| Crystal | Space group | Method | Result |
|---|---|---|---|
| Rb2SbCl6 | P4/mmm | DFT-HSE06 | calculated direct gap E_g^dir 0.53 eV |
| LiBaYP2 | I-4m2 | HSEsol | net magnetization 0.00 μB/atom |
| Li5Fe2N4 | I222 | r2SCAN+rVV10 | V/N 9.5 A^3/atom |
| NaSbTeO6 | R3 | DFT-r2SCAN | V/N 14.6 A^3/atom |
| Ba2NiFeO6 | R-3m | PBE+U | calculated direct gap E_g^dir 1.02 eV |
| NaPt2Se3 | R-3m | DFT-r2SCAN | V/N 23.1 A^3/atom |
| Cu2TeSe3 | P6_3cm | r2SCAN+rVV10 | V/N 24.3 A^3/atom |
| CsCl-type MgAu | - | the RPA on formation and cohesion (on PBEsol's orbitals) | atomisation energy per atom within the random phase approximation (RPA) 2.89 eV per atom; RPA energy of formation ΔE_f -0.59 eV per atom |